First-principles data

GGA-PBEsol predicts that K5ClI4 (Immm) has a CBM effective mass of 0.34 m0.

GGA-PBEsol predicts that Cu3CdZn2S6 (P3m1) (remark: without LO-TO splitting) has an ω$_{max}$(Γ) of 344 cm⁻¹.

r²SCAN predicts that CaLaAgSeTe2 (Cmcm) has a min. optical phonon freq. at Γ (imag. as negative) of 40.67 cm⁻¹.

vdW-DF-cx gives YHTeSe (Pm, no. 6) a calculated bandgap of 0.69 eV.